W monomer on a monolayer of Ru strained pseudomorphically to Cu(111) by PBEsol (remark: the same calculation in r2SCAN+rVV10 missed its lab check on metal adatoms; the added element's arrangement is assumed; one such structure, met by chance) -> free-atom-referenced adsorption energy once the atom has entered or restructured the surface -8.813 eV
single N adatom on monolayer WS$_2$ by r²SCAN+rVV10 (remark: not checked against measurements; one such structure, met by chance) -> free-atom-referenced adsorption energy once the atom has entered or restructured the surface -2.681 eV